First-principles data

Compound	Symmetry	Method	Shear modulus [GPa]	Young's modulus [GPa]
Ti2MnNi3Sb3	Amm2	DFT-r2SCAN	46	123